PBE+D3(BJ) gives hexagonal ReWSe4 (#187) a density of electronic states g(E) within roughly 0.4 eV on either side of the Fermi level of 0.482 states/eV per atom. LDA predicts that Ru2Co2Zn2SiGe (P-4m2) (2 + 2 superlattice) has a density of electronic states g(E) within roughly 0.4 eV on either side of the Fermi level of 0.469 states/eV per atom. SCAN gives TaC (P63mc) a density of electronic states g(E) within roughly 0.4 eV on either side of the Fermi level of 0.324 states/eV per atom. RPBE predicts that W (Im-3m) has a density of electronic states g(E) within roughly 0.4 eV on either side of the Fermi level of 0.467 states/eV per atom. LDA predicts that ThCr2Si2-type Co2SrP2 (#139) has a density of electronic states g(E) within roughly 0.4 eV on either side of the Fermi level of 0.750 states/eV per atom, a spin polarisation near the Fermi level of 11.15 % and a maximum site-projected spin moment of 0.333 Bohr magnetons. PBEsol predicts that monoclinic ordered Ta0.5Nb0.5Sb2 (#10) (1 + 1 superlattice) has a density of electronic states g(E) within roughly 0.4 eV on either side of the Fermi level of 0.227 states/eV per atom. LDA gives face-centered cubic Rh a density of electronic states g(E) within roughly 0.4 eV on either side of the Fermi level of 1.290 states/eV per atom. AM05 gives hexagonal WN (#194) a density of electronic states g(E) within roughly 0.4 eV on either side of the Fermi level of 0.425 states/eV per atom. PBEsol gives orthorhombic CrNbTa2P4 (#25) (1 + 1 superlattice) a density of electronic states g(E) within roughly 0.4 eV on either side of the Fermi level of 0.407 states/eV per atom. SCAN gives γ-Ni3Mo a density of electronic states g(E) within roughly 0.4 eV on either side of the Fermi level of 0.722 states/eV per atom. PBEsol gives monoclinic NbZrTa2Si3Ge (#6) (2 + 2 superlattice) a density of electronic states g(E) within roughly 0.4 eV on either side of the Fermi level of 0.507 states/eV per atom. PBE+SOC predicts that MoWSi2C4 (P3m1) (2 + 2 superlattice) has a density of electronic states g(E) within roughly 0.4 eV on either side of the Fermi level of 0.422 states/eV per atom. PBE gives orthorhombic Ni2PdPt3Fe2 (#25) a density of electronic states g(E) within roughly 0.4 eV on either side of the Fermi level of 0.967 states/eV per atom, a spin polarisation near the Fermi level of -47.18 % and a maximum site-projected spin moment of 3.165 Bohr magnetons. r2SCAN gives orthorhombic NaBaLi4Si2 (#25) (1 + 1 superlattice) (remark: doubtful) a density of electronic states g(E) within roughly 0.4 eV on either side of the Fermi level of 0.408 states/eV per atom. r2SCAN gives rhombohedral PtIr (#166) (1 + 1 superlattice) a density of electronic states g(E) within roughly 0.4 eV on either side of the Fermi level of 1.265 states/eV per atom, a direction-averaged Drude plasma frequency of 8.480 eV, a free-carrier plasma energy in the ab plane of 8.265 eV, a c-axis Drude plasma frequency of 8.895 eV, a bulk resistivity × MFP, directional mean of 4.273 10⁻¹⁶ Ω m² and a resistivity–mean free path product in the basal plane of 4.428 10⁻¹⁶ Ω m². PBEsol predicts that epsilon-Ni3N has a density of electronic states g(E) within roughly 0.4 eV on either side of the Fermi level of 0.621 states/eV per atom. PBEsol gives cubic AuLiMg2 (#225) (1 + 1 superlattice) a density of electronic states g(E) within roughly 0.4 eV on either side of the Fermi level of 0.324 states/eV per atom. PBE predicts that monoclinic Ni2RuPtGe4 (#6) has a density of electronic states g(E) within roughly 0.4 eV on either side of the Fermi level of 0.442 states/eV per atom. PBEsol gives orthorhombic PbSnGeSi (#25) (3 + 3 superlattice) (remark: doubtful: the k-mesh, or the interpolation on it, may be too coarse) a density of electronic states g(E) within roughly 0.4 eV on either side of the Fermi level of 0.097 states/eV per atom. r2SCAN gives tetragonal ordered CdTe0.5Se0.5 (#123) (1 + 1 superlattice) (remark: doubtful) a density of electronic states g(E) within roughly 0.4 eV on either side of the Fermi level of 0.196 states/eV per atom. r2SCAN predicts that orthorhombic CdLaLiSbAs (#47) (1 + 1 superlattice) has a density of electronic states g(E) within roughly 0.4 eV on either side of the Fermi level of 0.344 states/eV per atom. SCAN predicts that trigonal InAlCu2Co2 (#156) (1 + 1 superlattice) has a density of electronic states g(E) within roughly 0.4 eV on either side of the Fermi level of 0.468 states/eV per atom, a spin polarisation near the Fermi level of -26.34 % and a maximum site-projected spin moment of 1.743 Bohr magnetons. r2SCAN+rVV10 gives orthorhombic VTi2ZrSi4 (#47) a density of electronic states g(E) within roughly 0.4 eV on either side of the Fermi level of 0.548 states/eV per atom. r2SCAN predicts that orthorhombic NiPtFePd (#47) has a density of electronic states g(E) within roughly 0.4 eV on either side of the Fermi level of 0.576 states/eV per atom, a spin polarisation near the Fermi level of -56.47 % and a maximum site-projected spin moment of 3.612 Bohr magnetons.